DFT results

decomposition of adsorbed CCHC(C)CHCHCC to adsorbed CCHCCHCHCC and adsorbed atomic carbon on the Ru(0001) surface
functional: RPBE//rev-vdW-DF2
remark: not checked against measurements
ΔE_r (each adsorbed species calculated separately): -0.11 eV

am-InGaZnO4, Ga atom (with a share of the trapped electrons; neighbours O at 1.96, 2.04, 2.10 and 2.20 Å; nearest metal In at 2.74 Å; 3.24 Å from the defect) at interstitial H (charge -1; as a hydroxyl; nearest metals Ga at 2.5 Å, Ga at 2.7 Å, In at 2.8 Å, Ga at 3.2 Å and Zn at 3.2 Å)
functional: r²SCAN
remark: a learned potential made the glass; it may ionize in a larger cell; metals trap two of the electrons, and in HSE06 such forms are almost never as stable as charge +1; includes a lasting rearrangement of the glass
defect-induced increase in the s-electron population of the atom's sphere: 0.17

SiCl3CH2CHCH2 adsorption on Si-terminated MnP-type RhSi(011), axes ordered b < a < c
functional: r2SCAN+rVV10//rev-vdW-DF2
remark: the same calculation in rev-vdW-DF2 missed its lab check
adsorption energy E_ads (negative = bound): -1.25 eV
formation energy referenced to gas-phase CH4, SiH4, HCl and H2: -0.59 eV

cubic AsGa, Si-for-As substitution, charge -1, atom: As with 4 Ga at 2.44 to 2.47 Å, 4.0 Å from the defect
functional: HSE06 ΔSCF on r2SCAN geometries
remark: such values missed their lab check; one k-point can split like atoms by about 0.3 eV
As 3d core-level binding energy shift from the defect-free crystal: -0.28 eV

Mg at the Σ5 (310)[001] symmetric tilt boundary in body-centred cubic Mo, taking the place of molybdenum atoms, 1.27 solute atoms per square nanometre
functional: PBEsol + Landauer transport
remark: the same calculation in r2SCAN missed its lab check on pure metals' clean boundaries; may not be converged
impurity-induced excess boundary resistance (resistance × area): 0.179 fΩ m²
AR: 0.816 fΩ m²
R̄: 50.8 %
Landauer–Büttiker conductance per unit area: 0.6226 ×10¹⁵ S/m²

W in No. 229, Br substitutional
functional: r²SCAN
ΔV_rel, 216-site supercell: 1.5 Å3
minimum interatomic distance between the defect atom and W: 2.75 Å
QTAIM charge of the Br defect atom: -0.64 e

CoCp2 adsorbed on amorphous SiO2 with 4.1 Si-CH3 per nm², 0.69 intact molecules per nm²
functional: rev-vdW-DF2//r2SCAN+rVV10
remark: not checked against measurements; one small patch, and a learned potential made the glass
adsorption energy (negative if bound): -0.46 eV

O4SiZr in No. 141, oxygen divacancy (Vac_O–Vac_O), charge 0, atom: Zr with 6 O at 2.12 to 2.32 Å, 2.2 Å from the defect
functional: PBEsol ΔSCF on r2SCAN geometries
remark: such values missed their lab check, which had only other elements
Zr 3d core-level binding energy shift from the defect-free crystal: -1.35 eV

Co(CH2CHCH2) adsorbed on Al/Co-terminated CoAl(110)
functional: rev-vdW-DF2
remark: the program warned about an electronic state
nearest-neighbor distance from adsorbate Co to surface Co: 2.22 Å
smallest bond length between Co of the adsorbate and Al of the surface: 2.59 Å
maximum Co–C bond distance in the adsorbate: 2.05 Å
maximum C–H bond distance in the adsorbate: 1.10 Å
intra-adsorbate C–C bond length: 1.41 Å

the aqueous cleavage of the Al-Sb bond of Al(OH)2(H2O)-SbH2 (a cluster model of AlSb) by H3PO4, 3 further explicit waters, etchant at 1 mol/L, a path on which the metal first binds the new group
functional: ωB97M-V/SMD//B3LYP-D4
remark: this method missed its lab check; includes the metal's uptake of water; the metal may hold too few waters
Gibbs free energy of the reactant complex relative to the separated reactants at 25 °C: -15.1 kJ/mol
first transition-state free energy referenced to the reactants at infinite separation (aluminum–oxygen bond formation, 25 °C): 19.2 kJ/mol
G(first intermediate) − G(separated reactants) at 25 °C (intermediate with the bond intact and a new non-water group on the metal): -40.1 kJ/mol
G(TS2) − G(separated reactants) for the Al–Sb bond-breaking step at 25 °C: -5.2 kJ/mol
Gibbs energy of the second intermediate relative to the separated reactants (with the bond broken and a new group other than water on the metal, 25 °C): -19.7 kJ/mol
ΔG‡ for H transfer via TS3 measured from the separated reactants at 25 °C: -15.0 kJ/mol

amorphous Ga-Zn oxide (Ga:Zn = 5:1), O atom (bonded to 2 Ga and 2 Zn; 2.66 Å from the defect) at an O vacancy holding two H (charge 0; as two H on metals; the missing O was bonded to 2 Ga and 2 Zn; nearest metals Zn at 1.8 Å, Ga at 2.0 Å, Ga at 2.1 Å, Zn at 2.3 Å and Ga at 3.3 Å)
functional: LAK on r2SCAN geometries
remark: such values missed their lab check; a learned potential made the glass
oxygen-17 quadrupolar coupling C_Q: -3.13 MHz

CH2-bridged OSG (SiCOH) with CH2 at 25% of the bridging sites (modeled as Si32C16O48H32), one NO molecule, site: one cell's bottleneck, ring: 10 Si, 3 C, 7 O, center to nearest atom of undisturbed glass: 1.62 Å, shortest contact: O–H 2.10 Å
functional: r2SCAN on r2SCAN+rVV10 geometries
remark: not checked against measurements; the glass is a bond-switching model; the search can miss sites where the gas takes an electron or reacts
bottleneck energy of the easiest permeation path through the glass, relative to the permeant in vacuum: 0.79 eV
E_a for diffusion (highest transition state on the easiest route through the glass vs. the most stable site): 0.93 eV